Simulation summary

## LaLuAl2O6 (lanthanum lutetium aluminum oxide) [Pmma], ordered Pmma structure with 67% unlike-atom pairs
DFT-PBE results
electron band mass: 0.83 m_0

## HgSbS2 [R-3m]
rVV10 results
density of states within about 0.2 eV of the Fermi energy: 0.514 states/eV per atom
average vF: 6.083 10⁵ m/s